| crystal | system | theory | remark | result |
|---|---|---|---|---|
| bare wurtzite ZnO(10-10) | surface Zn atom (bonded to 3 O, and to Cl of the adsorbate; 0.1 Å below the adsorbate-free surface's top heavy atom) beside the adsorbed product of the step MoO2Cl2 → MoO2Cl* + Cl*, coverage 0.75 per nm² | r²SCAN ΔSCF on r²SCAN+rVV10 geometries | its lab check passed, but had no case like this; the product may have lower forms | core-level Zn 2p3/2 binding-energy shift (relative to the substrate's own line) 0.27 eV; initial-state part of the Zn 2p3/2 shift (relative to the substrate's own line) 0.27 eV; final-state (screening) part of the Zn 2p3/2 shift (relative to the substrate's own line) 0.00 eV |
| Y substituting for Al at the 180° domain wall on (10$\bar{1}$0) in wurtzite AlN | zigzag IDB*, -2% biaxial strain perpendicular to c, q = 0, 92 Å² of wall per defect, moving wall constrained to stay flat | PBEsol on r²SCAN+rVV10 geometries | not checked against measurements | barrier for the wall to step through the defect (easier direction) 3.789 eV; barrier for the wall to step through the defect (harder direction) 3.835 eV; highest overall climb for the wall to pass the defect (easier direction) 3.890 eV; highest overall climb for the wall to pass the defect (harder direction) 3.928 eV; barrier for the same area of wall without the defect 3.561 eV |